Simulation summary

formula	symmetry	case	theory	remark	formation enthalpy [eV]
Nb2RuIr9	#123	neutral vacant Nb site (VNb), 48-atom cell, chemical potentials of the pure elements	SG4	doubtful: it includes the strain energy of another functional's geometry	4.36